{"compound": "α-cristobalite SiO2(101) surface with 4.9 NH2/nm²", "system": "reaction N-H* + SiH(NMe2)3 → N-SiH(NMe2)2* + HNMe2 (first ligand exchange), 1.63 nm² cell", "method": "transition-state theory on rev-vdW-DF2//r2SCAN+rVV10", "remark": "r2SCAN+rVV10 missed its lab check on barriers; the surface is metastable, as it has a lower form", "log10(kf/s⁻¹) at 100 °C starting from the adsorbed pre-reaction complex": -6.7, "log10(kf/s⁻¹) at 200 °C starting from the adsorbed pre-reaction complex": -2.8, "log10(kf/s⁻¹) at 300 °C starting from the adsorbed pre-reaction complex": -0.2, "log10(kf/s⁻¹) at 400 °C starting from the adsorbed pre-reaction complex": 1.5}